Crystal & Symmetry & Case & Method & Remark & Result \\
\hline
baddeleyite (ZrO$_2$) & - & $\mathrm{C_{O}}$-$\mathrm{N_{O}}$ complex, in its lowest form at each charge & HSE06 & the supercell may bias an open shell's anisotropy; not checked against measurements & transition level above the valence band top at a hydrostatic volume change of -1.5% (+3/+2) 2.929 eV; transition level above the valence band top at a hydrostatic volume change of +1.5% (+3/+2) 3.027 eV; transition level above the valence band top at -2% biaxial strain in the (001) plane (+3/+2) 2.986 eV; transition level above the valence band top at +2% biaxial strain in the (001) plane (+3/+2) 3.048 eV; transition level above the valence band top at -1% strain under uniaxial stress along [100] (+3/+2) 3.002 eV; transition level above the valence band top at +1% strain under uniaxial stress along [100] (+3/+2) 2.939 eV \\
1,3-dimethylimidazol-2-ylidene adsorbed on bare TiN(100) & - & coverage 0.86 per nm², intact & rev-vdW-DF2 & - & shortest bond from adsorbate C to surface Ti 2.32 Å \\
pseudomorphic V on Ir(110) & - & - & rev-vdW-DF2 & the same calculation in r2SCAN+rVV10 missed its lab check on wetting & energy per atom to add monolayer 1 from the unstrained bulk metal (negative if it wets) -1.09 eV; energy per atom to add monolayer 2 from the unstrained bulk metal 0.34 eV; energy per atom to add monolayer 3 from the unstrained bulk metal -0.25 eV; change in surface energy from the first monolayer, against the bulk metal -1.65 J/m²; energy per atom to bury the first monolayer under the substrate's top layer -0.24 eV \\
amorphous SiO2 with 4.1 F per nm² & - & full inhibitor layer of aniline (bound by aniline + F* → C6H6N* + HF), 1.45 nm² cell, 3.4 molecules per nm² & ωB97M-V//r2SCAN+rVV10 & r2SCAN+rVV10 missed its lab check on layers' densities and losses; one patch of a glass that a learned potential made; the full layer is unfavourable at 200 °C and 100 Pa; the slab has a lower form; this layer may not form & mean reaction energy per molecule 0.38 eV; reaction energy of putting back the most weakly held molecule 0.36 eV \\
beta-Ga$_2$O$_3$ & C2/m, #12 & $\mathrm{Mg_{Ga}}$, charge +1, spin 1, on the Ga site with 6 O at a mean 2.00 Å, about C1 symmetry, nucleus: Ga with 4 O at 1.82 to 1.90 Å, 4.3 Å from the atom with the most spin, mean of 2 alike & HSE06 & the isotropic part lacks core polarization & principal ⁶⁹Ga hyperfine value (smallest in size) -20.3 MHz; principal ⁶⁹Ga hyperfine value (middle in size) -21.1 MHz; principal ⁶⁹Ga hyperfine value (largest in size) -21.6 MHz \\
gaseous Ru(CO)3 & - & - & ωB97M(2)//PBE0-D3(BJ) & - & energy of the triplet relative to the singlet 52.9 kJ/mol \\
rutile TiO2 & P42/mnm & Ag on Ti's site, net spin 0 μB at charge +1 and 1 μB at charge 0 & r²SCAN & the same atoms are lower as another defect; depends on the cell's size; such energies were too low in their lab check & vertical emission energy if radiative (electron capture at charge +1) 1.25 eV \\
4H-SiC & - & $\mathrm{O_{C}}$, 4H polytype, charge +1, spin 1/2, on the hexagonal site of C, about Cs symmetry, nucleus: C with 4 Si at 1.88 to 1.89 Å, 4.59 Å from the atom with the most spin & r2SCAN on HSE06 geometries & - & net spin on the atom (in its Voronoi cell) 0.017 electrons \\
gaseous AlCl2(OCH2CF3) & - & - & PBE0-D3(BJ) & - & dipole moment 3.22 D; HOMO energy -8.86 eV; computed HOMO-LUMO gap 8.23 eV; zero-point energy 134.7 kJ/mol; standard entropy at 298 K 421 J/(mol K); harmonic wavenumber of the strongest infrared band 1238 cm-1 \\
antipolar Pbca phase of Hf$_{0.5}$Zr$_{0.5}$O$_2$ with Y substituted on 6.25% of the cation sites and 1.56% of the O sites vacant for charge compensation & - & stress-free, one quasi-random Hf15Zr15Y2O63 cell & r²SCAN & - & shortest edge of the pseudocubic cell 5.043 Å; middle edge of the pseudocubic cell 5.108 Å; longest edge of the pseudocubic cell 5.262 Å \\
Mg–Si pair (neutral atoms, isolated) & - & lowest electronic state found, classical scattering by the repulsive part of the potential, by centre-of-mass energy & scalar-relativistic MP2 & not checked against measurements & momentum-transfer cross section (at 100 eV) 2.54 Å²; momentum-transfer cross section (at 300 eV) 1.37 Å²; momentum-transfer cross section (at 1000 eV) 0.604 Å²; momentum-transfer cross section (at 3000 eV) 0.238 Å² \\
single adatom of Cu on Ru(0001) with one quarter of its top-layer sites taken by Mo & - & - & RPBE & the same calculation in r2SCAN+rVV10 missed its lab check on metal adatoms; the added element's arrangement is assumed & adsorption energy from the free atom (negative if bound) -2.894 eV \\